Computed values

PBEsol + transition-state theory with r2SCAN vibrations predicts that Pd2Si [P-62m, No. 189] (0.2 at.% excess Pd) (remark: the same calculation in r2SCAN missed its lab check on diffusion in compounds; the vibrations may not be converged with the k-points; the crystal distorts easily, so it may depend on the cell; may be far off, as the crystal is nearly unstable; a lower path may exist) has a log10 of the net-transport (not tracer) diffusivity of Si in cm²/s at 100 °C (along c) of -13.2, a log10 of the net-transport (not tracer) diffusivity of Si in cm²/s at 300 °C (along c) of -10.0 and a log10 of the net-transport (not tracer) diffusivity of Si in cm²/s at 400 °C (along c) of -9.1. r2SCAN + transition-state theory with r2SCAN vibrations gives CoSi2 [Fm-3m, No. 225] (0.2 at.% excess Si) (remark: this method missed its lab check on diffusion in compounds; the vibrations may not be converged with the k-points; a lower path may exist) a log10 of the net-transport (not tracer) diffusivity of Si in cm²/s at 100 °C of -41.7, a log10 of the net-transport (not tracer) diffusivity of Si in cm²/s at 300 °C of -28.6, a log10 of the net-transport (not tracer) diffusivity of Si in cm²/s at 400 °C of -25.0 and a prefactor of the net-transport (not tracer) diffusivity of Si of 4e-05 cm²/s.